Calculations on a sheet of Sb4Se3Te3 (space group P2/m) (layer count 2) with HSE03 yield an electron affinity of 4.68 eV.
Calculations on the (11-20) surface plane of Ga5P2As3 (space group R3m) (4.0 Å slab) with PBE+D3 (remark: doubtful: it includes the strain energy of another functional's geometry) yield a surface energy of 0.68 J/m².
With rev-vdW-DF2, we obtain for a sheet of NbWTe4 (space group Cm) (2 layers) a work function of 5.06 eV.
Calculations on neutral antisite Ni on the Al sublattice (site 2 of 2) in PtNiAl2 (space group I4/mmm) (32-atom supercell, elemental reference states) with r2SCAN meta-GGA yield a formation energy of 1.37 eV.